First-principles data

HSE06 gives Ga2MgSrZn in I-4m2, #119 (at 1 GPa) a computed E_gap of 0.00 eV. LAK gives BaBiCaH in P-6m2, #187 a computed E_gap of 0.66 eV. LDA gives AsCaRu in P-6m2, #187 a computed E_gap of 0.00 eV. HSEsol gives AgInY6Zn4 in I4/mmm, #139 a computed E_gap of 0.00 eV. r2SCAN+SOC predicts that Ag2Au3Cu in C2/m, #12 (-1.5% [010] uniaxial strain) has a computed E_gap of 0.00 eV. HSE06 gives ordered InP0.5As0.25Sb0.25 in I-4, #82 a computed E_gap of 0.69 eV. HSE06 gives AlNi3Ti2 in P4/mmm, #123 a computed E_gap of 0.00 eV. WC gives Ba2F6Zn in P-3m1, #164 (-1.5% [0001] uniaxial strain) a computed E_gap of 5.79 eV. HSE06 gives Au2HPS4 in P1, #1 (ε_biax = +1% in the (001) plane) a computed E_gap of 3.12 eV. HSE06+D3 predicts that HTe2Y in P21/m, #11 has a computed E_gap of 1.37 eV. TPSS gives CaPb2SnTe4 in P4/mmm, #123 (ε_biax = +2.4% in the (001) plane) a computed E_gap of 0.92 eV. In the lab, RhTa (phase not stated) shows a band gap of 0 eV (a metal, no gap). HSE12 predicts that RhTa in P4/mmm, #123 has a computed E_gap of 0.00 eV.